Ti6Sn2S in P-62m
functional: r2SCAN
volume-specific absorption cross-section σ_abs/V of a small sphere in H₂O (400–700 nm): 14 μm²/μm³
volume-specific absorption cross-section σ_abs/V of a small sphere in H₂O (700–1350 nm): 4.4 μm²/μm³

Ti2MnPt in P4/mmm
functional: r2SCAN
volume-specific absorption cross-section σ_abs/V of a small sphere in H₂O (400–700 nm): 8.8 μm²/μm³
volume-specific absorption cross-section σ_abs/V of a small sphere in H₂O (700–1350 nm): 4.0 μm²/μm³

YMg4Al2 in Cmmm
functional: r2SCAN
volume-specific absorption cross-section σ_abs/V of a small sphere in H₂O (400–700 nm): 11 μm²/μm³
volume-specific absorption cross-section σ_abs/V of a small sphere in H₂O (700–1350 nm): 4.1 μm²/μm³

LaHfAs2 in R-3m
functional: r2SCAN
volume-specific absorption cross-section σ_abs/V of a small sphere in H₂O (400–700 nm): 12 μm²/μm³
volume-specific absorption cross-section σ_abs/V of a small sphere in H₂O (700–1350 nm): 12 μm²/μm³

La3Pt2Al4 in C2/m
functional: r2SCAN
volume-specific absorption cross-section σ_abs/V of a small sphere in H₂O (400–700 nm): 22 μm²/μm³
volume-specific absorption cross-section σ_abs/V of a small sphere in H₂O (700–1350 nm): 5.5 μm²/μm³

Ag5AuTe6 in C2/m
functional: r2SCAN+rVV10
volume-specific absorption cross-section σ_abs/V of a small sphere in H₂O (400–700 nm): 31 μm²/μm³
volume-specific absorption cross-section σ_abs/V of a small sphere in H₂O (700–1350 nm): 2.6 μm²/μm³

In2GaSn3 in C2/m
functional: r2SCAN
volume-specific absorption cross-section σ_abs/V of a small sphere in H₂O (400–700 nm): 4.0 μm²/μm³
volume-specific absorption cross-section σ_abs/V of a small sphere in H₂O (700–1350 nm): 1.2 μm²/μm³

W3Mo in Cmcm
functional: r2SCAN
volume-specific absorption cross-section σ_abs/V of a small sphere in H₂O (400–700 nm): 10 μm²/μm³
volume-specific absorption cross-section σ_abs/V of a small sphere in H₂O (700–1350 nm): 5.2 μm²/μm³

MgGaSn2 in P4/mmm
functional: r2SCAN
volume-specific absorption cross-section σ_abs/V of a small sphere in H₂O (400–700 nm): 5.6 μm²/μm³
volume-specific absorption cross-section σ_abs/V of a small sphere in H₂O (700–1350 nm): 1.1 μm²/μm³

Pd2Au6Bi in C2/m
functional: r2SCAN
volume-specific absorption cross-section σ_abs/V of a small sphere in H₂O (400–700 nm): 20 μm²/μm³
volume-specific absorption cross-section σ_abs/V of a small sphere in H₂O (700–1350 nm): 3.9 μm²/μm³

PuNi3-type GdFe3
functional: r2SCAN
volume-specific absorption cross-section σ_abs/V of a small sphere in H₂O (400–700 nm): 15 μm²/μm³
volume-specific absorption cross-section σ_abs/V of a small sphere in H₂O (700–1350 nm): 4.8 μm²/μm³

MgNbIrCu in F-43m
functional: r2SCAN
volume-specific absorption cross-section σ_abs/V of a small sphere in H₂O (400–700 nm): 12 μm²/μm³
volume-specific absorption cross-section σ_abs/V of a small sphere in H₂O (700–1350 nm): 3.8 μm²/μm³